r2SCAN gives Li2PrAlO4 [I-42m] a mass per unit volume of 4.64 g/cm3 and an E<sub>hull</sub> (compound itself excluded from the hull) of 16 meV per atom. r2SCAN predicts that tetragonal ReLaBa<sub>2</sub>O<sub>6</sub> [I4/m] has a maximum local magnetic moment of 0.85 μ_B, a μ_0M_s of 0.00 T, a magnitude of the spin polarization at the Fermi level of 0.00 % and an energetic preference for ferromagnetism over the lowest-lying alternative ordering of -18 meV per magnetic atom. PBEsol predicts that tetragonal GaBa<sub>3</sub>Te<sub>4</sub>Br [I4/mcm] has a net spin moment of 0.00 μB per atom. r2SCAN+rVV10 predicts that trigonal NbZr<sub>2</sub>Y<sub>2</sub>CsN<sub>6</sub> [P-3m1] has a net spin moment of 0.00 μB per atom. r2SCAN+rVV10 gives hexagonal GaBaC<sub>3</sub>(0001) surface [P6/mmm] a surface energy per unit area of 0.66 J/m2. HSE06 gives LiSm₂CuO₂Se₂ [P-4m2, No. 115] (remark: 4f levels left out) a computed VBM–CBM gap of 2.95 eV. RPBE predicts that monoclinic AlPt<sub>4</sub>Ge<sub>3</sub>(011) surface [Pm] (slab: large) has a DFT-RPBE adsorption energy E<sub>ads</sub> of O of 0.45 eV, a ΔE_CO* (RPBE) of -0.53 eV and an energy of adsorption of O minus that of CO using the Hammer–Hansen–Nørskov revised PBE (RPBE) functional of 0.98 eV. r2SCAN predicts that tetragonal CoScGe [P4/nmm] has a volume of 15.9 Å3/atom. r2SCAN gives cubic PdMg<sub>2</sub>Li(310) surface [Fm-3m] a surface energy per unit area of 1.00 J/m2. r2SCAN gives orthorhombic Nb<sub>3</sub>SiC [Cmcm] a heat of formation of -0.71 eV per atom. r2SCAN gives orthorhombic TiCuKS<sub>3</sub> [Cmcm] a heat of formation of -1.29 eV per atom. r2SCAN predicts that tetragonal Mo<sub>3</sub>W<sub>10</sub>TaAs [P4mm] has a mass per unit volume of 16.47 g/cm3, an E<sub>hull</sub> (compound itself excluded from the hull) of 43 meV per atom, an E<sub>coh</sub> per atom of 7.21 eV per atom and a density of states at the Fermi level of 0.45 per eV per atom.